DFT results

1. PtPd3Ag2 in P2_1/m: DFT (PBEsol) bulk elastic modulus 185 GPa
2. Y6C2NTe3 in C2/m: DFT (PBEsol) bulk elastic modulus 97 GPa
3. Fe5Pt4 in I4/mmm: EAM (force field) bulk elastic modulus 191 GPa
4. BaSr3CaZn in I4/mmm: r2SCAN meta-GGA bulk elastic modulus 15 GPa
5. MnPtSe3S in Pm: r2SCAN+rVV10 bulk elastic modulus 38 GPa
6. Mo4S5Se2Te in Pm: rVV10 bulk elastic modulus 50 GPa
7. Y5IrRhO12 in C2: SevenNet-0 (machine-learned potential) bulk elastic modulus 141 GPa
8. Ti2NbIn in Cmcm: PET-OMat-S (machine-learned potential) bulk elastic modulus 115 GPa